Calculated properties

an α-In2Se3-type monolayer of Ga2SSe2 (Se-Ga-S-Ga-Se from the bottom), in a form that is polar, but stacked as AbBaC, on the polar form's lattice by LDA (remark: not checked against measurements) => relative energy with respect to the polar structure 16.39 meV per 5-atom cell
amorphous In-Ga-Zn-O (In:Ga:Zn = 10:1:1), O atom (bonded to 3 In; to 4 In without the defect; 1.80 Å from the defect) at interstitial H (charge -1; as a hydroxyl; nearest metals In at 2.6 Å, In at 2.6 Å, In at 2.8 Å, In at 2.9 Å and Zn at 2.9 Å) by LAK on r2SCAN geometries (remark: such values missed their lab check; a learned potential made the glass; metals trap two of the electrons, and in HSE06 such forms are almost never as stable as charge +1; includes a lasting rearrangement of the glass) => C_Q(¹⁷O) 3.04 MHz
In-Ga-O in the amorphous phase (In:Ga at. ratio 3:1), O atom (bonded to 2 In and 1 Ga; 3.97 Å from the defect) at interstitial H (charge -1; as H on metal; nearest metals In at 1.9 Å, In at 1.9 Å, In at 2.4 Å, In at 3.1 Å and In at 3.2 Å) by HSE06 on r2SCAN geometries (remark: such values missed their lab check; a learned potential made the glass; usually not the lowest form at this charge) => C_Q(¹⁷O) -3.12 MHz
zinc blende Zn0.67Mg0.33O doped with 8.33% Ca on the cation sites, stress-free, one quasi-random Zn28Mg16Ca4O48 cell by HSE06 on r2SCAN+rVV10 geometries (remark: not checked against measurements) => VBM relative to wurtzite, aligned at the anions -0.02 eV, shift of the conduction band minimum from its wurtzite-phase value, referenced to the anions -0.10 eV
amorphous In-Ga oxide (In:Ga = 2:1), In atom (bonded to 6 O at 2.03 to 2.57 Å), defect-free, quenched sample 8 by r2SCAN with semicore states (remark: such values missed their lab check, which had only other elements; a learned potential made the glass) => ¹¹⁵In nuclear quadrupole coupling constant (C_Q) -415 MHz
solid Cu(C5H2F7N2)2 (C5H2F7N2 has SMILES N=C(C(F)=C([NH-])C(F)(F)F)C(F)(F)F), molecular crystal, space group P-1, 4 formula units per primitive cell by r2SCAN+rVV10//rev-vdW-DF2 (remark: the same calculation in rev-vdW-DF2 missed its lab check on differences between like compounds; melting and decomposition are ignored) => vapour pressure at 25 °C expressed as log₁₀(p/Pa) -7.5, vapour pressure at 50 °C expressed as log₁₀(p/Pa) -5.5, vapour pressure at 100 °C expressed as log₁₀(p/Pa) -2.4, vapour pressure at 150 °C expressed as log₁₀(p/Pa) -0.1, sublimation temperature at 1 Torr vapor pressure 485 K
the reaction Al(N(CH3)2)(acac)* → Al(N(CH3)2)* + acac* on Al/Cu-terminated η2-CuAl(001) (axes b < c < a), acac: acetylacetonate by RPBE//rev-vdW-DF2 (remark: this method puts whole depositions too far uphill) => ΔrE for separately adsorbed species 0.25 eV
gas-phase proton-transfer reaction Si(CH3)(OH)3 + H2O → Si(OH)4 + CH4 by ωB97M-V//ωB97X-D3(BJ) (remark: this method missed its lab check on activation energies) => activation enthalpy at 298 K relative to the separated reactants on the singlet surface 152.6 kJ mol⁻¹
amorphous In-Ga-Zn-O (In:Ga:Zn = 2:1:3), O atom (neighbours Ga at 1.89 Å (which has 4 O), In at 2.16 Å (4 O), In at 2.19 Å (5 O), In at 2.44 Å (5 O); 2.53 Å from the defect) at an O vacancy holding one H (charge +1; as H on metal; the missing O was bonded to 3 In; nearest metals In at 2.1 Å, In at 2.2 Å, In at 2.6 Å, Ga at 2.7 Å and Ga at 3.2 Å) by r2SCAN (remark: such values missed their lab check; a learned potential made the glass) => C_Q(¹⁷O) 3.14 MHz, asymmetry parameter of the nuclear quadrupole interaction 0.58
unsupported (001) nanosheet comprising 6 cationic layers of orthorhombic Pca21-ZrO2, polar axis c, 1×2 cell, with 2 × (OH⁻ added on the positive face and H⁺ added on the negative face), doped with 1 Al for Zr and 1 F for O per 53 Å² cell, dopants in the middle layers by r2SCAN+rVV10 (remark: not checked against measurements; sensitive to the arrangement of H; the k-mesh can miss a band edge) => surface ionization energy at the positive end of the polarization 6.71 eV, VBM depth below the vacuum level of the negative polar face 7.27 eV, electron affinity (EA) on the face with positive polarisation charge 2.68 eV, electron affinity of the negative polar surface 3.24 eV, calculated band gap Eg (counting any surface states) 4.03 eV
substitutional gallium (Ga_Hf) near the interface in an amorphous HfO2-on-InGaZn4O7 stack, both layers amorphous, 6.0 Å into the amorphous HfO2 from interface 2, at a site bonded to 6 O by HISS (remark: one site in one model; involves a charge at which the stack's own anions bond to each other; the same calculation in HSE06 missed its lab check) => thermodynamic charge-state transition energy (+1/-1) measured from the valence band top of amorphous InGaZn4O7 2.26 eV
Zn at the Σ9 (221)[1-10] symmetric tilt grain boundary in fcc Rh, 1.15 solute atoms per nm² by RPBE (remark: the same calculation in r2SCAN missed its lab check) => min. E_seg, E(most stable segregation site) − E(most stable site in bulk Rh) -0.11 eV
Ge–O bond cleavage in Ge(OH)3-OSiH3 (a cluster model of SiGe oxide) by H3PO4 in aqueous solution, 6 further explicit waters, etchant at 1 mol/L, associative path by PBE0-D3(BJ)/SMD//B3LYP-D4 (remark: this method missed its lab check) => ΔGPC relative to isolated reactants (T = 25 °C) 24.0 kJ mol⁻¹
gaseous W(CO)4(thf), name: tetracarbonyl(tetrahydrofuran)tungsten by B2GP-PLYP-D3(BJ)//ωB97X-D3(BJ) (remark: not checked against measurements) => IP_vert 7.40 eV, adiabatic ionization energy (AIE) 7.22 eV, vertical electron affinity (VEA) 0.69 eV, adiabatic electron affinity (EA_a) 1.03 eV, VDE of the anion 1.48 eV
gaseous Cr(C10H9)2 (C10H9 has SMILES Cc1cc2cccc[c-]2c1), from the crystal with space group P21/c, 2 formula units per primitive cell by r2SCAN on an unrelaxed geometry taken from a crystal => relative energy of S = 1, referenced to S = 2 54 kJ mol⁻¹, relative energy of S = 0, referenced to S = 2 157 kJ mol⁻¹
cubic Y2O3, bismuth substituting for yttrium, in its lowest form at each charge by r2SCAN (remark: not checked against measurements) => relaxation volume in charge state 0 5.1 Å^3, slope of the defect formation energy versus biaxial strain in the (001) plane (tensile positive) for charge state 0 -47 meV/%, strain derivative of the defect formation energy for uniaxial stress along [110] (tensile strain positive), charge state 0, minimum over defect orientations -22 meV/%, strain sensitivity of the defect formation energy under [110] uniaxial tensile stress, signed maximum over orientations (q = 0) -16 meV/%